## Co3Cu2 in R-3m
r²SCAN+rVV10 results
remark: doubtful: it includes the strain energy of another functional's geometry
formation energy: 0.09 eV/atom

## Zn<sub>2</sub>CdSe<sub>3</sub> in Cc
HISS results
computed smallest direct gap: 2.383 eV

## In<sub>2</sub>Au<sub>2</sub>La(100) in I4/mmm, thickness t = 6.5 Å
DFT (PBEsol) results
density of states within about 0.2 eV of the Fermi level: 0.650 states/eV per atom

## Hf2Sn in I4/mmm
DFT (PBEsol) results
remark: without LO-TO splitting
highest zone-center phonon frequency: 153 cm-1